Simulation summary

orthorhombic ZnAg₂Ni₁₀Sb₃ in Pmm2, No. 25, far pair
functional: HSE06 hybrid DFT
density of states N(E) averaged over approximately EF ± 0.4 eV: 0.425 states/eV per atom

Hf2PtS2TeSe3 in Cm
functional: rev-vdW-DF2
enthalpy of formation: -0.98 eV per atom

A15 W, substitutional sodium atom (Na_W) (14-fold site), 1 in 32
functional: r2SCAN meta-GGA
substitution energy: 4.45 eV

tetragonal AgScY₂ in P4/mmm, No. 123
functional: DFT (PBEsol)
remark: without LO-TO splitting
highest phonon wavenumber at q = 0 (without LO–TO splitting): 177 cm⁻¹

orthorhombic Ru₅Y₆Mg(001) in Immm, No. 71, 21.6 Å film
functional: r2SCAN+SOC
density of states N(E) averaged over approximately EF ± 0.2 eV: 0.709 states/eV per atom

hexagonal Bi₂ZnLa₆ in P-62m, No. 189, aluminum on the zinc site (Al_Zn), 16.7% Al
functional: r2SCAN+D4+SOC
remark: doubtful: the cells may differ in a second way, such as a distortion that only some of them made, so their differences needn't come from the stated change
density of states N(E) averaged over approximately EF ± 0.4 eV: 1.093 states/eV per atom

Sn₂ZnY, (100) film, about 9 Å thick, with In for the outermost Sn
functional: r2SCAN meta-GGA
density of states N(E) averaged over approximately EF ± 0.2 eV: 0.480 states/eV per atom

monoclinic Zr₂Hf₂N₃(001) in C2/m, No. 12, 10.8 Å film
functional: HSE06 hybrid DFT
density of states N(E) averaged over approximately EF ± 0.2 eV: 0.304 states/eV per atom

orthorhombic SnInAuZr in Pmmm, No. 47, neutral missing gold atom (V_Au), 32-atom cell
functional: r2SCAN meta-GGA
density of states N(E) averaged over approximately EF ± 0.4 eV: 0.394 states/eV per atom

trigonal Cd₆S₂Se₃Te in P31m, No. 157
functional: HSE06 hybrid DFT
calculated direct band gap: 1.713 eV
hole effective mass (harmonic mean over directions): 0.320 m_e

orthorhombic PdBaCl₄(010) in Pbcn, No. 60, 18.6 Å film
functional: TM
remark: doubtful: it includes the strain energy of another functional's geometry
E_surf: 0.27 J/m^2

tetragonal NiMgN(110) in P4/mmm, No. 123, 8.8 Å film
functional: HSE06 hybrid DFT
remark: doubtful
workfunction: 4.07 eV

trigonal Al₂TeSe in P3m1, No. 156, germanium on the aluminum site (Ge_Al) (site 2 of 4), 1 in 16
functional: r2SCAN+D3(BJ)
lattice constant a: 3.934 Å
unit cell dimension c: 16.76 Å
⟨d⟩ from the doped site to its 4 NNs: 2.583 Å
change in cell volume per atom: 0.519 %

Ga3As2Sb in P31m, Te substituting for As (site 2 of 2), 1 in 12
functional: r2SCAN meta-GGA
remark: doubtful
substitution energy: 0.69 eV

cubic Fe₄YP₁₂ in Im-3, No. 204
functional: DFT (PBEsol)
enthalpy of formation: -0.74 eV per atom

cubic BaSiF₆(110) in Fm-3m, No. 225, 9.0 Å film
functional: HSE12+SOC
electron affinity: 1.97 eV

tetragonal IrSc₂Mg(110) in P4/mmm, No. 123, 8.8 Å film
functional: r2SCAN meta-GGA
E_surf: 1.17 J/m^2

orthorhombic MoHfGe(100) in Pnma, No. 62, 3.5 Å film
functional: vdW-DF2
density of states N(E) averaged over approximately EF ± 0.2 eV: 0.997 states/eV per atom

BiAlO3, (100) film, about 8 Å thick (on the ordered crystal's own axes), with Y for the outermost Bi
functional: DFT (PBEsol)
electron affinity: 3.24 eV

monoclinic Pt₄Sr₂Si₃ in C2, No. 5, neutral missing platinum atom (V_Pt) (4-fold site), 36-atom cell, from the pure elements
functional: SCAN+rVV10
remark: doubtful: it includes the strain energy of another functional's geometry
E_form: 1.85 eV

orthorhombic Ga₄InP₄Sb in Imm2, No. 44
functional: HSE06 hybrid DFT
V/N: 22.8 Å^3/atom

tetragonal TiPrGe(100) in P4/nmm, No. 129, 4.0 Å film
functional: PBEsol+U
spin polarisation near the Fermi level: 5.08 %
maximum site-projected spin moment: 2.010 Bohr magnetons

Ta2Nb5 in I4/mmm, (110) surface, 11.6 Å film
functional: DFT (PBEsol)
density of states N(E) averaged over approximately EF ± 0.2 eV: 1.394 states/eV per atom

IrPdSi2 in Pmc21, (010) surface, 18.2 Å film
functional: optB88-vdW
remark: doubtful: it includes the strain energy of another functional's geometry
E_surf: 1.98 J/m^2

tetragonal Ni₃Fe₂Mn₅ in P4/mmm, No. 123
functional: MEAM (force field)
V/N: 11.8 Å^3/atom

orthorhombic Sc₂SiSe(001) in Cmcm, No. 63, 5.6 Å film
functional: r2SCAN meta-GGA
density of states N(E) averaged over approximately EF ± 0.2 eV: 0.678 states/eV per atom

Mn₂Ge, (10-10) film, about 14 Å thick, with Fe for the outermost Mn
functional: DFT (PBEsol)
density of states N(E) averaged over approximately EF ± 0.2 eV: 1.019 states/eV per atom
spin polarisation near the Fermi level: -22.31 %
maximum site-projected spin moment: 2.472 Bohr magnetons

YSc2Pd4Zn in R-3m, (11-20) surface, 9.1 Å film
functional: HSE06 hybrid DFT
density of states N(E) averaged over approximately EF ± 0.2 eV: 0.487 states/eV per atom

orthorhombic Ga₃In₂P₄As in Imm2, No. 44, neutral missing phosphorus atom (V_P) (site 2 of 4), 30-atom cell, from the pure elements
functional: HSE06 hybrid DFT
remark: doubtful: it includes the strain energy of another functional's geometry
E_form: 2.73 eV

orthorhombic GaAl₃Fe₆Re₆ in Fmm2, No. 42
functional: PET-OMat-S (machine-learned potential)
enthalpy of formation: 0.02 eV per atom

GaAlAsSb in Pmm2, (100) surface, 14.6 Å film
functional: HISS
remark: doubtful: it includes the strain energy of another functional's geometry
E_surf: 0.71 J/m^2

hexagonal AuPd₂Y₃Mg₃(10-10) in P-62m, No. 189, 19.3 Å film
functional: r2SCAN+SOC
density of states N(E) averaged over approximately EF ± 0.2 eV: 0.778 states/eV per atom